Crystal & Symmetry & Functional & V/N [Å³/atom] \\
\hline
MnSc2HfSe6 & P2/c & r2SCAN+rVV10 & 24 \\
Ba$_2$Ru$_3$O$_8$ & C2/m & r2SCAN & 15 \\